| Compound | Space group | System | Method | Remark | Hole effective mass (harmonic mean over directions) [m_0] |
|---|---|---|---|---|---|
| silica | Ima2 | (001) biaxial strain, ε$_{∥}$ = +2%, ε$_{⊥}$ = 0 | GGA-PBEsol | doubtful | 4.726 |